compound	system	method	remark	net Co growth per cycle (400 °C) [atoms/nm²]	net Si growth per cycle (400 °C) [atoms/nm²]
Co(acac)3/SiH3N(CH3)2 thermal ALD process for CoSi on CoSi(100) with mixed Co/Si termination	doses: 10 Pa for 2 s then 100 Pa for 10 s, with 5 s purges, acac: acetylacetonate	a mean-field microkinetic model on optB88-vdW//rev-vdW-DF2 (worse than guessing on published processes)	this model missed its lab check; the model has no sink for the precursor's carbon, so any that stays limits growth; no growth of CoSi, with solid C favoured; that may be false, as this functional puts deposition too far uphill	0.0052	0.010